{"compound": "GaIn3P3Sb", "space_group": "R3m, no. 160", "system": "biaxially strained by -1.5% in the (0001) plane", "method": "LDA", "lowest ω_opt(Γ) (< 0 if imaginary) [cm^-1]": 50.80}
{"compound": "ZrSi3Ge4", "space_group": "Pmm2", "method": "PET-OMAD-S (machine-learned potential)", "lowest ω_opt(Γ) (< 0 if imaginary) [cm^-1]": -40.99}
{"compound": "EuSn3", "space_group": "Pm-3m, no. 221", "method": "r²SCAN", "remark": "not the ground state", "lowest ω_opt(Γ) (< 0 if imaginary) [cm^-1]": -25.62}
{"compound": "H4Li2Pd", "space_group": "I4/mmm, no. 139", "system": "(001) plane strained biaxially by +3%, remaining dimensions unchanged", "method": "PBE", "lowest ω_opt(Γ) (< 0 if imaginary) [cm^-1]": 129.7, "ε_∞ (isotropic average)": 4.569}